| crystal | space group | case | method | DOS near E_F (about ±0.4 eV) [states/eV per atom] |
|---|---|---|---|---|
| NbW2 | P-3m1 | point defect V_W[0] (next to 3 Nb and 5 W), 36-atom host supercell | HSE06 | 0.489 |
| ZrTiN2 | P-3m1 | neutral Zr-on-Ti antisite (site 2 of 2), 48-atom cell | HISS | 0.289 |